Computed values

Task: estimate the r2SCAN+rVV10 result for the point defect v$_\text{Se}^{×}$ in ordered Mg$_{0.5}$Cd$_{0.25}$Zn$_{0.25}$Se in I-42m.
Answer: change of the net moment by a vacancy 0.00 μB

Q: What does DFT (r2SCAN) give for the point defect v$_\text{O}^{×}$ in GaRuO$_{4}$ in P2$_{1}$/c?
A: The change of the net moment by a vacancy is 0.02 μB.